Computed values

| crystal | functional | shortest interfacial contact distance [Å] | interfacial dipole energy [eV] |
|---|---|---|---|
| Fm-3m LaMg3(100) on P213 RuSi(100) | r2SCAN+rVV10 | 2.42 | -1.50 |
| tetragonal Li2CN2(101) covered by orthorhombic ZrSi(010) | r2SCAN+rVV10 | 2.37 | 1.12 |